Calculated properties

Q: What does r2SCAN give for Ba4Hf3PoO12 (I4/m)?
A: The net magnetic moment μ is 0.00 Bohr magnetons per atom.

Q: What does RPBE give for fluorite-type PtGa2 (Fm-3m) (compare: mixture)?
A: The RPBE band gap is 0.00 eV.
In the lab, PtGa2 (Fm-3m) shows a band gap of 0 eV (CaF2 type, a metal, no gap).

Q: What does r2SCAN give for rhombohedral Na2Mg(CO3)2 (R-3)?
A: The theoretical density is 2.77 g cm⁻³, the signed distance to the hull of all other phases (positive above) is -9 meV/atom and the atomization energy per atom is 5.32 eV atom⁻¹.
When it is measured, the density is 2.729 g/cm³ (288 K).

Q: What does r2SCAN+rVV10 give for monoclinic NaAs4O6Br (C2/m)?
A: The theoretical density is 4.08 g cm⁻³ and the atomization energy per atom is 4.04 eV atom⁻¹.

Q: What does rev-vdW-DF2 give for RbNaZn2P2 (Pmma)?
A: The theoretical band gap is 0.59 eV.

Task: estimate the r2SCAN+D4 result for monoclinic Cd3Ti4S8Cl6 (C2/m).
Answer: heat of formation -1.44 eV atom⁻¹

Task: estimate the r2SCAN result for rhombohedral Lu3GaO6 (R-3).
Answer: net magnetic moment μ 0.00 Bohr magnetons per atom

Q: What does r2SCAN give for orthorhombic CeThOs4B4 (F222) (remark: the magnetic order is undecided)?
A: The highest magnetic moment on any atom is 0.67 μB, the magnetic polarization J is 0.05 T, the magnitude of the spin polarisation P at the Fermi energy is 53 % and the energy of the lowest non-ferromagnetic order relative to the ferromagnetic state is 2 meV per magnetic atom.

Q: What does r2SCAN+rVV10 give for cubic Cs2GeBr6 (Fm-3m)?
A: The heat of formation is -1.31 eV atom⁻¹.

Task: estimate the r2SCAN result for tetragonal LiCu3Be2 (P4/mmm).
Answer: average volume per atom 10.6 A^3/atom

Q: What does r2SCAN+rVV10 give for orthorhombic K3SbS4 (potassium thioantimonate) (Cmc21)?
A: The net magnetic moment μ is 0.00 Bohr magnetons per atom.

Q: What does r2SCAN give for tetragonal CoBeSi (P4/nmm)?
A: The heat of formation is -0.20 eV atom⁻¹.

Q: What does r2SCAN give for cubic PdSnTe (F-43m)?
A: The plasmonic FOM (−Re ε/Im ε) at 633 nm is 0.09, the R at 633 nm is 59 %, the visible light transmittance of a film 10 nm thick is 17 %, the reflectance contrast between polarisations at 633 nm is 0 points, the imaginary part of the interband dielectric function averaged over 800–2500 nm is 50.6 and the average C_abs/V of a small sphere in water (λ = 700–1350 nm) is 4.4 μm² per μm³.

Task: estimate the r2SCAN result for tetragonal KLi2In2As3 (P-4m2) (remark: without LO-TO splitting).
Answer: highest phonon wavenumber at q = 0 (without LO–TO splitting) 408 cm⁻¹

Task: estimate the r2SCAN result for Mg2Ni3Sn2 (R3m).
Answer: theoretical density 6.86 g cm⁻³, atomization energy per atom 3.69 eV atom⁻¹ and density of states at the Fermi level 0.493 per eV per atom

Task: estimate the r2SCAN+rVV10 result for monoclinic Ca2AcCu3O6 (C2/m).
Answer: lowest plasma energy Ep over electric-field directions 0.30 eV, solar-weighted absorptance of a planar surface 58 %, plasmonic FOM (−Re ε/Im ε) at 633 nm 0.00, R at 633 nm 20 %, visible light transmittance of a film 10 nm thick 88 % and reflectance contrast between polarisations at 633 nm 5 points

Task: estimate the r2SCAN result for cubic perovskite thallium manganese fluoride.
Answer: net magnetic moment μ 0.00 Bohr magnetons per atom

Task: estimate the PBEsol result for tetragonal LiSrCo4P4 (P4/mmm).
Answer: theoretical band gap 0.00 eV

Task: estimate the isotropic Eliashberg theory in r2SCAN result for NaCuH3 (I4/mcm).
Answer: superconducting critical temperature Tc from the isotropic Eliashberg equations 5.0 K

Q: What does PBEsol with the coupling to phonons give for orthorhombic Ti2Cu2SiP (Pmc21)?
A: The electronic specific heat coefficient γ is 8.78 mJ/(mol K²).

Q: What does HSE06 give for orthorhombic SrClF (strontium chlorofluoride) (Pnma)?
A: The theoretical smallest direct gap is 7.62 eV.

Q: What does r2SCANh give for HgSnP2Se6 (P-1)?
A: The heat of formation is -0.26 eV atom⁻¹.

Task: estimate the r2SCAN result for tetragonal AuThN (P4/nmm).
Answer: theoretical band gap 0.00 eV

Q: What does HSE06 give for tetragonal HgInAlTe4 (I-4)?
A: The theoretical smallest direct gap is 1.50 eV.